With BEEF-vdW on rescaled rev-vdW-DF2 geometries, we obtain for inward diffusion of P at the Nb(110) surface (1.6 P atoms/nm², from its most stable site on the surface to that 2.15 to 4.3 Å deep) (remark: not checked against measurements) a ZPE-uncorrected overall barrier of 3.49 eV. Calculations on polar orthorhombic (Pca21) ZrO2 with La on 3.12% of the cation sites and H on 1.56% of the anion sites (stress-free, one quasi-random Zr31LaO63H cell, single domain, axis 1 the long one and 3 along the polarization as counted from fluorite) with r2SCAN (remark: not checked against measurements) yield a C11 of 338 GPa, a C22 of 376 GPa, a C33 of 368 GPa, a C23 of 125 GPa, a C13 of 100 GPa and a C12 of 132 GPa.